Computed values

CCSD(T)//ωB97X-D3(BJ) gives the dissociative (e,2e) reaction of gas-phase SOF3 leading to neutral SF3 and the O⁺ ion (remark: not checked against measurements) a thermochemical threshold energy at 0 K of 17.49 eV.